crystal & theory & result \\
\hline
Sb_Ge at film site 4 of the a-Ti0.50(Si,Ge)0.50/Si0.5Ge0.5 contact (wide sample 8, neighbors: 1 Ti, 3 Ge, 1 Si) & r2SCAN (VASP, relaxed, spin orbit: False) & segregation energy ΔE_seg vs. bulk -1.43 eV; change in electron Schottky barrier height -0.0462 eV; excess volume introduced by the dopant 8.77 Å³ \\
Sn for Si in plane 1 (site 1, with 3 Ti and 3 Si as neighbours) at a contact of amorphous Ti0.50Si0.50 on Si, sample 7 & HSE06+SOC & segregation energy ΔE_seg vs. bulk -0.297 eV; change in electron Schottky barrier height 0.00506 eV \\
C-doped a-Ni0.50Ge0.50 contact on Ge (sample 1, dopant on Ge site 1 in the film, next to 4 Ge) & PET-MAD (a learned potential, unrelaxed) & segregation energy ΔE_seg vs. bulk 0.223 eV \\
B dopant occupying Si site 1 in layer 4 of an amorphous Ti0.50(Si,Ge)0.50 contact to Si0.5Ge0.5 (2 Ge and 2 Si nearest neighbors, sample 14) & r2SCAN (VASP, relaxed) & segregation energy ΔE_seg vs. bulk -0.274 eV; change in electron Schottky barrier height 0.675 eV; excess volume introduced by the dopant -11.3 Å³ \\
Sb-doped a-Y0.33Si0.67/Si contact sample 2 (dopant on Si site 3, layer 1, coordination: 2 Y + 3 Si) & PET-MAD (a learned potential, unrelaxed) & segregation energy ΔE_seg vs. bulk -1.06 eV \\
P in a void of the film (site 1, with 3 Ti and 3 Si as neighbours) at a contact of amorphous Ti0.50Si0.50 on Si, sample 23 & PET-MAD (a learned potential, unrelaxed) & segregation energy ΔE_seg vs. bulk 0.405 eV \\
S for Si in the film (site 6, with 6 Ti and 3 Si as neighbours) at a contact of amorphous Ti0.50Si0.50 on Si, sample 1 & PET-MAD (a learned potential, unrelaxed) & segregation energy ΔE_seg vs. bulk -0.564 eV \\
P for Ge in plane 1 (site 5, with 4 Ti and 2 Ge as neighbours) at a contact of amorphous Ti0.50(Si,Ge)0.50 on Si0.5Ge0.5, wide sample 9 & r2SCAN (VASP, relaxed) & segregation energy ΔE_seg vs. bulk -1.48 eV; change in electron Schottky barrier height -0.0594 eV; excess volume introduced by the dopant -1.30 Å³ \\
Se in a void on the film side of the a-Ti0.50Si0.50/Si interface (sample 3, site 1, coordinated by 4 Ti and 5 Si) & PET-MAD (a learned potential, unrelaxed) & segregation energy ΔE_seg vs. bulk 4.18 eV \\
P for Si in plane 2 (site 4, with 1 Ni, 2 Ge and 2 Si as neighbours) at a contact of amorphous Ni0.50(Si,Ge)0.50 on Si0.5Ge0.5, sample 4 & r2SCAN (VASP, relaxed) & segregation energy ΔE_seg vs. bulk -1.07 eV; change in electron Schottky barrier height -0.155 eV; excess volume introduced by the dopant 0.0118 Å³ \\
In substituting for Ge in plane 3 (site 4, 2 Ge and 2 Si neighbors) at the a-Ti0.50(Si,Ge)0.50/Si0.5Ge0.5 interface, sample 9 & r2SCAN (our DFT code, unrelaxed, spin orbit: False) & segregation energy ΔE_seg vs. bulk -0.658 eV; change in electron Schottky barrier height 0.575 eV \\
C in a void on the film side of the a-Ti0.50Si0.50/Si interface (sample 2, site 3, coordinated by 1 Ti and 4 Si) & r2SCAN (our DFT code, unrelaxed) & segregation energy ΔE_seg vs. bulk 0.131 eV; change in electron Schottky barrier height 0.00798 eV \\